First-principles data

Crystal	Space group	Case	Functional	Remark	Result
TaB2	P6/mmm	F trapped at a vacancy of Ta, F next to 1 B, host B displaced off the lattice sites, including the vacancy's formation, F taken from F2 gas, removed Ta referred to the pure element	PBEsol on rescaled r²SCAN geometries	not checked against measurements; the real crystal is probably full of vacancies, unlike this ideal one	heat of solution without zero-point correction 0.33 eV; heat of solution with the ZPE correction calculated in r2SCAN 0.39 eV
(001)-oriented polar orthorhombic Hf₀.₅Zr₀.₅O₂ (space group Pca2_1) between short-circuited oxygen-terminated RuO₂(100) electrodes	-	8 cation planes thick, ordered alloy, rutile RuO2 strained to fit the film, abrupt single-domain model, polarization counted from cubic fluorite, with 1/2 O removed and 1/2 N added for each outermost cation at its top interface, polarized toward the top interface	LDA on r²SCAN+rVV10 geometries	not checked against measurements; an electrode reconstructed; the film became distorted at an interface	out-of-plane electric field E_z inside the film (negative if antiparallel to P) -9.4 MV/cm
4H-SiC	P63mc	Cr migration by the interstitial mechanism, path: the lowest for long-range travel within one plane, charge +1	HSE06	a change of spin could lower the barrier; not checked against measurements	migration energy 3.47 eV; ΔV_m (> 0 if the migration barrier rises under compression) 8.4 Å^3
pair of substitutional C atoms on adjacent top and bottom S sites in freestanding monolayer 2H-MoS₂	-	-	dielectric-dependent range-separated hybrid r²SCAN	such values missed their lab check	E(−2/−1) - E_VBM 2.43 eV; E_CBM - E(−2/−1) 0.32 eV; Fermi-level position of the -1/-2 charge-state transition, with the vacuum level as zero -4.22 eV
TS2 for the aqueous Br₂ oxidation of the Cd-S bond in the Cd(OH)(H₂O)₂-SH cluster model of CdS	-	3 further explicit waters, etchant at 1 mol/L, multistep oxidation; at this point: Br-Br breaks and 2 H transfers	B3LYP-D4/C-PCM	-	Cd–S distance to the leaving group 2.641 Å; modulus of the imaginary frequency ω_i 638 cm⁻¹
the reaction 5 MoH2Cp2(g) + 9 SiH2Cl2(g) → Mo5Si3(s) + 10 CpH(g) + 6 SiHCl3(g) + 6 H2(g)	-	-	CCSD(T) with measured sublimation enthalpies and rev-vdW-DF2's formation energy of the solid	-	enthalpy of reaction at 298 K -4.41 eV
ZnO	-	(V_Zn–Li_Zn) defect complex, charge -1, spin 1, about C1 symmetry, nucleus: Zn with 4 O at 1.93 to 2.01 Å, 3.97 Å from the atom with the most spin	HSE06	-	eQV_zz/h (⁶⁷Zn) 16.6 MHz; quadrupole asymmetry parameter 0.03; site spin magnetisation (Voronoi-cell integration) 0.007 electrons; net s-electron spin within the atom's projector augmented-wave sphere -0.005 electrons; atomic p spin population ρ_p (PAW sphere) -0.006 electrons; d-orbital spin population in the atom's PAW sphere 0.018 electrons
cleavage of Si₃H₈* into SiH₃SiHSiH₃* + H* on a tetragonal MoSi₂(112) slab terminated by Si and pre-covered by 2.4 (CH₃)₃CN per nm²	-	1.65 nm² cell	RPBE//rev-vdW-DF2	the barrier may be too low, as DFT didn't follow the whole path	saddle-point energy with respect to the gaseous reactant 1.41 eV
α-cristobalite SiO₂(101) with 4.9 Q³ silanols/nm²	-	C atom (in C9H23HfN2O; bonded to 3 H and N; 3.9 Å above the adsorbate-free surface's top heavy atom) of the adsorbed product of the step O-Hf(NEtMe)3* + iPrOH → O-Hf(NEtMe)2(OiPr)* + HNEtMe (earlier: Hf(NEtMe)4 binds at O-H and loses NEtMe as HNEtMe), coverage 0.61 per nm²	r²SCAN ΔSCF on r²SCAN+rVV10 geometries	not checked against measurements; the product may have lower forms	core-level C 1s binding-energy shift relative to C bonded to 3 H and N in gaseous Hf(NEtMe)4, a mean over 4 such atoms -0.18 eV; initial state contribution to the C 1s XPS shift relative to C bonded to 3 H and N in Hf(NEtMe)4 vapour, mean of 4 such atoms 0.19 eV; relaxation part of the C 1s core-level binding-energy shift relative to C with 3 H and N neighbors in isolated gas-phase tetrakis(ethylmethylamino)hafnium, averaged over 4 such atoms -0.37 eV
substitutional Ge at a top-layer Co site of the Co/Si-terminated CoSi₂(110) surface	-	-	r²SCAN+rVV10 on rescaled rev-vdW-DF2 geometries	the same calculation in rev-vdW-DF2 missed its lab check on pure metals	Ge-for-Co substitutional energy E_subst (reference states: pure solid Ge, pure ferromagnetic solid Co) 0.34 eV; E_segr from a like site at 3.8 Å depth to this site (negative if exothermic) -2.02 eV
the aqueous cleavage of the Si-N bond of Si(NHSiH3)(NH2)2-NH2 (a cluster model of silicon nitride) by H3PO4 with H3O⁺	-	3 further explicit waters, etchant at 1 mol/L, its parts already together, a second alternative to the lowest path found, associative path	ωB97M-V/C-PCM//B3LYP-D4	this method missed its lab check; ωB97M-V's Si-N barriers are far below those from measured etch rates	Gibbs free energy barrier at 25 °C (largest rise from the reactants or any preceding minimum) 44.4 kJ/mol
ordered Hf₀.₅Zr₀.₅O₂	Pc	(Si_Hf–N_O) defect complex, polar orthorhombic phase, Hf and Zr in alternate (001) planes, charge +2, at a 4-fold site of O, C1 symmetry, local vibrational mode: the 2nd highest of 4	r²SCAN	its lab check passed, but had no case like this	Δω_harm (²⁸Si→³⁰Si at defect Si) -11.9 cm⁻¹; harmonic isotopic shift on replacing ¹⁶O with ¹⁸O at a site 1.64 Å from the defect's Si -15.6 cm⁻¹
wet-chemical oxidation of the Ge-Si bond in SiGe (Ge(SiH₃)₃-SiH₃ cluster) by F⁻-containing aqueous H₂O₂	-	3 further explicit waters, etchant at 1 mol/L, its parts already together, multistep oxidation	r²SCAN-D4/SMD//B3LYP-D4	this method missed its lab check	G_rel of the reactant complex (RC) at 25 °C, with the infinitely separated reactants set to zero 22.1 kJ/mol; Gibbs energy of activation Δ‡G for TS1 measured from the isolated reactants (formation of the Si-F bond, 25 °C) 55.1 kJ/mol; G_rel (intermediate, scissile bond intact, 25 °C, zero at separated reactants) 31.3 kJ/mol; Gibbs energy of the second transition state relative to the separated reactants (Ge-O forms, Si-O forms, Ge-Si breaks and O-O breaks, 25 °C) 58.0 kJ/mol; Gibbs free energy change from the separated reactants to the product complex at 25 °C -359.8 kJ/mol
F-terminated amorphous HfO₂ (6.7 F nm⁻²)	-	N atom (bonded to H and 2 Si, and to Hf of the surface) of intact adsorbed SiMe3(NHSiMe3), coverage 0.84 per nm²	r²SCAN on r²SCAN+rVV10 geometries	one small patch, and a learned potential made the glass; the surface is metastable, as it has a lower form	ground-state q_Bader(N) -1.93 e; Bader charge on N in the core-hole state, including the charge of the hole -1.56 e; Bader electrons gained by the adsorbate upon core-hole creation (overestimates the charge transfer) 0.14
In-Ga-Zn oxide (amorphous, 2:1:3 metal atomic ratio)	-	O atom (bonded to 1 In, 1 Ga and 2 Zn; 3.27 Å from the defect) at an O vacancy holding one H (charge +1; as H on metal; the missing O was bonded to 1 In, 1 Ga and 2 Zn; nearest metals Zn at 1.8 Å, Zn at 1.9 Å, In at 2.2 Å, Ga at 2.3 Å and Zn at 3.4 Å)	r²SCAN	not checked against measurements; a learned potential made the glass; without the cell's charged background, about 0.2 eV higher per unit of positive charge; with the core hole its sign may differ	initial-state O 1s core-level shift (CLS) from the mean O binding energy in the defect-free film -0.21 eV; ΔE_B(O 1s, initial state) with respect to the same site in the defect-free cell -0.02 eV
gas-phase reaction WF₅I + HI → WF₄I₂ + HF	-	-	transition-state theory with Eckart tunneling on PBE0-D3(BJ)//ωB97X-D3(BJ)	the same calculation in ωB97M-V missed its lab check on rates; part of the path wasn't followed, so the barrier may be higher	decadic logarithm of the reaction rate constant in cm³ per molecule per second at 100 °C in the high-pressure limit -27.4; decadic logarithm of the reaction rate constant in cm³ per molecule per second at 200 °C in the high-pressure limit -24.5; decadic logarithm of the reaction rate constant in cm³ per molecule per second at 300 °C in the high-pressure limit -22.6; decadic logarithm of the reaction rate constant in cm³ per molecule per second at 400 °C in the high-pressure limit -21.2
ordered Ga₀.₈₇₅Al₀.₁₂₅As	F-43m	Ag_Ga center, an ordered alloy, on the 24g site with 4 As neighbours at a mean 2.46 Å	DD-RSH-CAM	spin-orbit coupling matters here, and is left out; may be too deep; less sure for a partly filled d or f shell	E(−1/0) - E_VBM 0.40 eV; E_CBM - E(−1/0) 1.31 eV; E(−2/−1) - E_VBM 0.82 eV; E_CBM - E(−2/−1) 0.89 eV
bond cleavage in Ni(CH₂CHCH₂)₂* yielding Ni(CH₂CHCH₂)(CH₂CHCH)* and H* on the Al/Ni-terminated (110) facet of NiAl decorated with Ni adatoms at 22.4 nm⁻²	-	0.94 nm² cell	optB88-vdW//rev-vdW-DF2	the same calculation in rev-vdW-DF2 missed its lab check on clean surfaces' barriers; the surface itself rearranges; it binds differently on the clean surface	ΔE_a,app (covered − clean), with gas-phase reference states -2.26 eV
bare GaAs(110)	-	surface As atom (bonded to H and 3 Ga; 0.3 Å below the adsorbate-free surface's top heavy atom) beside the adsorbed product of the step NH3 → NH2* + H* (NH3 dissociates at a bond to H), coverage 0.74 per nm²	r²SCAN on r²SCAN+rVV10 geometries	the product may have lower forms	ground-state q_Bader(As) -0.28 e; Bader charge on As in the core-hole state, including the charge of the hole -0.36 e
H₂O adsorbed on Ru(10-15) precovered with 1.2 dmbd per nm²	-	1.69 nm² cell, dmbd: 2,3-dimethylbutadiene	rev-vdW-DF2	-	net Bader charge of the adsorbate 0.00 e; ΔΦ (after minus before adsorption) -0.02 eV; upper end of the adsorbate's harmonic vibrational spectrum 3490 cm⁻¹
gaseous WF5(OH)	-	name: pentafluoro(hydroxo)tungsten	binary-encounter-Bethe (BEB) theory on G0W0 levels//ωB97X-D3(BJ)	not checked against measurements	total electron-impact ionization cross section at the peak 11.7 Å²; peak position of the electron-impact ionization cross section 114 eV
reaction Rh(CH2CHCHCH2)(Cp)* → Rh(Cp)* + CH2CHCHCH2* on Rh(100)	-	-	harmonic transition-state theory on RPBE//rev-vdW-DF2	an adsorbate's ring lies on the surface, and has nearly left its metal; it probably has a faster way to split	lg(k_fwd/s⁻¹) at 200 °C 6.6; lg(k_fwd/s⁻¹) at 300 °C 7.7; lg(k_fwd/s⁻¹) at 400 °C 8.5
bare Mo(110)	-	band of the bend of CH bonded to two C and two Mo (mixed with the skeletal bend at CH bonded to two C and two Mo; bend of CH bonded to two C and Mo; the 5th highest in wavenumber of 5 such; one mode per cell) at the reacting site after the step C5H5* → C5H4* + H* (earlier: Cp is adsorbed alone), 1.1 nm² cell	GGA-PBEsol	not checked against measurements; the product may have lower forms	out-of-plane IR intensity per cell 2.4 km/mol
amorphous In-Ga-Zn oxide (In:Ga:Zn = 3:2:1)	-	In atom (with a share of the trapped electrons; neighbours O at 2.17, 2.19, 2.26, 2.29 and 2.35 Å; nearest metal In at 2.95 Å; 2.68 Å from the defect) at interstitial H (charge -1; as a hydroxyl; nearest metals Ga at 2.4 Å, Ga at 2.5 Å, Zn at 2.5 Å, In at 2.7 Å and In at 2.7 Å)	r²SCAN	a learned potential made the glass; it may ionize in a larger cell; metals trap two of the electrons, and in HSE06 such forms are almost never as stable as charge +1	excess s-electron population in the atomic sphere over that of the same atom in the absence of the defect 0.08
In replacing Al near the interface of an amorphous Al₂O₃ layer on amorphous In₃GaZn₂O₈	-	0.3 Å into the amorphous Al2O3 from interface 1, at a site bonded to 4 O, Fermi level at the VBM of amorphous In3GaZn2O8, against tetragonal In and fcc Al	HISS	one site in one model; a hybrid's energy for a metal is a doubtful reference; not checked against measurements	formation energy, charge state 0 4.72 eV
aqueous ScCl₂(H₂O)-OSc(OH)₂(H₂O) + H₂O₂ reaction (Sc–O cleaved, etchant O–O bond preserved, Sc₂O₃ cluster model)	-	3 further explicit waters, etchant at 1 mol/L, a path on which the metal first binds the new group	LC-ωPBE-D3(BJ)/SMD//B3LYP-D4	this method missed its lab check; includes the metal's uptake of water; the metal may hold too few waters; forms with a further bridge, which can be much lower, were left out	G_rel of the reactant complex (RC) at 25 °C, with the infinitely separated reactants set to zero -73.9 kJ/mol; Gibbs free energy of the first intermediate (bond intact, new non-water ligand on the metal) relative to the separated reactants at 25 °C -93.8 kJ/mol; Gibbs free energy of the second intermediate (bond intact, new non-water ligand on the metal) relative to the separated reactants at 25 °C -103.6 kJ/mol; Gibbs energy of the third transition state relative to the separated reactants (Sc-O forms, Sc-O breaks and H transfer, 25 °C) -53.7 kJ/mol; Gibbs free energy change from the separated reactants to the product complex at 25 °C -81.5 kJ/mol
Si(100)-(2×1), with one OH and one H on each dimer, and every OH on the same side of the row	-	band of the Si-O stretch of OH bonded to Si (2 modes per cell) at the reacting site before the step O-H* + MoO2Cl2 → O-MoO2Cl* + HCl, 1.2 nm² cell	r²SCAN+rVV10	-	intensity-weighted mean harmonic frequency 818 cm⁻¹; harmonic vibrational frequency upon H-to-D isotopic substitution 827 cm⁻¹
In-Ga-Zn oxide (amorphous, 2:3:1 metal atomic ratio)	-	Ga atom (bonded to 4 O; 3.81 Å from the defect) at an O vacancy holding one H (charge +1; as H on metal; the missing O was bonded to 2 Ga and 1 Zn; nearest metals Ga at 1.7 Å, Zn at 2.2 Å, Ga at 2.2 Å, Zn at 2.8 Å and Ga at 3.2 Å)	LAK on r²SCAN geometries	such values missed their lab check; a learned potential made the glass; includes a lasting rearrangement of the glass	NQCC C_Q for Ga-71 20.7 MHz
reduced-density amorphous InGaZnO₄ (ρ = 4.75 g cm⁻³)	-	O atom (neighbours Ga at 1.82 Å (which has 4 O), Zn at 1.98 Å (4 O), In at 2.15 Å (3 O); 3.28 Å from the defect) at an O vacancy holding one H (charge 0; as H on metal; the missing O was bonded to 1 Ga and 2 Zn; nearest metals Ga at 1.7 Å, Zn at 2.8 Å, Zn at 2.8 Å, In at 3.0 Å and In at 3.6 Å)	LAK on r²SCAN geometries	not checked against measurements; a learned potential made the glass; this form is never the stable one in HSE06	Fermi contact coupling A_iso of ¹⁷O -61.7 MHz; ¹⁷O hyperfine coupling A_xx (smallest-magnitude principal value) -48.0 MHz; oxygen-17 principal hyperfine parameter A of intermediate magnitude -48.3 MHz; principal ¹⁷O hyperfine coupling constant of largest magnitude -88.7 MHz
non-crystalline ZnSnO₃	-	reaction Sn-O + H2O → Sn-OH + H-O of one molecule with one Sn-O bond, at one 2.15 Å bond picked for a low transition state, with the attacked Sn bonded to 6 O, and the leaving O to 2 Sn and 1 Zn at angles of 102° and 103° to the bond	rev-vdW-DF2 on r²SCAN+rVV10 geometries	barely checked against measurements; a learned potential made the glass; other bonds change too; probably about 0.2 eV too low, to judge by coupled cluster on molecules; the search is unsure in glasses with a metal; the attacked bond doesn't fully break	barrier height ΔE‡ relative to the infinitely separated molecule and glass 0.54 eV; activation energy relative to the molecule's lowest-energy state next to the bond 0.71 eV
CdTe	-	(V_Cd–V_Cd) defect complex, charge -2, atom: Cd with 3 Te at 2.76 to 2.79 Å, 5.1 Å from the defect	r²SCAN	-	Cd Bader charge q (ground state) 0.57 e; Bader charge difference Δq of Cd (defective minus pristine crystal) -0.03 e
an extra Ag atom in amorphous TiO2	-	charge +1, mean over cells	r²SCAN	a learned potential made the glass	Ag Bader charge, transition-state configuration of migration 0.68 e; net spin moment at the transition state of migration 0.0 Bohr magnetons; first-neighbor distance of Ag at the saddle point for migration 2.11 Å; strain energy of the glass at the transition state of migration 1.30 eV